DFT results

Within GGA-PBEsol, the O_N defect in MoTiN2 in #164 (sublattice concentration 1/18) is found to have a density of states within about 0.4 eV of the Fermi level of 0.312 states/eV per atom.
The N_C defect (site 1 of 5) in MoSi4C5 in #160 (N doping level: 20%) was studied in GGA-PBEsol (remark: doubtful: the average over energy may be far from the value at the Fermi level itself, and can even change the other way), where its density of states within about 0.4 eV of the Fermi level equals 0.189 states/eV per atom.
A neutral Y vacancy in YB6 in Pm-3m (28-atom cell) was studied in r²SCAN, where its density of states within about 0.4 eV of the Fermi level equals 0.057 states/eV per atom.
Within PBE+SOC, fcc ruthenium is found to have a density of states within about 0.4 eV of the Fermi level of 1.139 states/eV per atom.
Within LDA, Sn2Si2CGe3 in #25 is found to have a density of states within about 0.4 eV of the Fermi level of 0.137 states/eV per atom.
Within r²SCAN+rVV10, the Bi_Hf defect in ordered Ti0.5Hf0.5Se2 in #164 (sublattice concentration 1/4) is found to have a density of states within about 0.4 eV of the Fermi level of 0.292 states/eV per atom.
Al2W3TiC2 in #156 was studied in r²SCAN, where its density of states within about 0.4 eV of the Fermi level equals 0.426 states/eV per atom.
Within LDA, the Sn_In defect in ordered In0.5Ga0.5Sb0.5As0.5 in #160 (sublattice concentration 1/7) (remark: doubtful) is found to have a density of states within about 0.4 eV of the Fermi level of 0.173 states/eV per atom.
Within LDA, rock-salt tin antimonide in #225 is found to have a density of states within about 0.4 eV of the Fermi level of 0.480 states/eV per atom.
C15 Co2Ti was studied in GGA-PBEsol, where its density of states within about 0.4 eV of the Fermi level equals 1.405 states/eV per atom.
Within GGA-PBEsol, the neutral Va_Cl defect in Cu2ScN2Cl in #187 (cell size N_atoms = 24) is found to have a density of states within about 0.4 eV of the Fermi level of 0.763 states/eV per atom.
Within GGA-PBEsol, the Ti_Ta defect (next to 1 B and 5 C) in Ta3Hf3BC5 in #8 (Ti doping level: 11.1%) is found to have a density of states within about 0.4 eV of the Fermi level of 0.260 states/eV per atom.
Fe substituting for Cr in alpha-Sr2CrO4 in I4/mmm (1 in 5) was studied in r²SCAN, where its density of states within about 0.4 eV of the Fermi level equals 0.327 states/eV per atom, its spin polarisation near the Fermi level equals 97.04 %, its net spin moment of the cell equals 12 μB and its largest spin moment on one atom equals 3.122 μB.
The neutral Va_As defect (site 2 of 2) in TiP-type zirconium monoarsenide (cell size N_atoms = 32) was studied in LDA, where its density of states within about 0.4 eV of the Fermi level equals 0.426 states/eV per atom.
The neutral C_Si defect in Si4Ge3C in #215 (cell size N_atoms = 32) was studied in GFN1-xTB (tight binding), where its density of states within about 0.4 eV of the Fermi level equals 0.195 states/eV per atom.
Within r²SCAN, the neutral Va_Al defect (next to 8 Al, 3 Ti and 1 W) in Al6WTi in #12 (cell size N_atoms = 24) is found to have a density of states within about 0.4 eV of the Fermi level of 0.365 states/eV per atom.